Compound; Symmetry; Theory; Calculated band gap [eV]; measured
ZrSSe; C2/m; r2SCAN; 0.5; ZrSSe (P-3m1): band gap = 1.46 eV (single crystal, n-type, approximate)